* substitutional B on Si sites at the CoSi(001)/TiN(111) interface (B20 CoSi, Ti-terminated TiN), substituting for Si 1.1 Å from the interface plane, one solute atom per 1.15 nm², matched at 6:15 surface cells, rotated by 0°, TiN strained by 1.5% and -2.4%: r2SCAN (remark: not checked against measurements; an idealized interface, with no sites tried inside the TiN; the host has moments that may be an artifact; the interface was relaxed in a higher electronic state) energy change on moving the solute from a substitutional site in bulk CoSi to the segregation site -0.62 eV
* Cl substituting for Co at the coincidence interface of B20 CoSi(001) with O-terminated α-quartz SiO2(0001), substituting for Co 0.2 Å from the interface plane, towards the SiO2, one solute atom per 1.54 nm², matched at 8:7 surface cells, rotated by 0°, SiO2 strained by 2.9% and 1.8%: r2SCAN (remark: not checked against measurements; an idealized interface, with no sites tried inside the SiO2; the partner has distorted; the host has moments that may be an artifact; the interface was relaxed in a higher electronic state; the solute relaxes over 1 Å off that site) energy change on moving the solute from a substitutional site in bulk CoSi to the segregation site -6.86 eV
* B substituting for Si at the coincidence interface of B20 CoSi(001) with Ta-terminated WC-type TaN(0001), one solute atom per 1.54 nm², matched at 8:21 surface cells, rotated by 0°, TaN strained by -0.5% and -1.5%: r2SCAN (remark: not checked against measurements; an idealized interface, with no sites tried inside the TaN; the host has moments that may be an artifact; the interface was relaxed in a higher electronic state) E_seg,min (from a substitutional site in bulk CoSi, negative if bound) -1.51 eV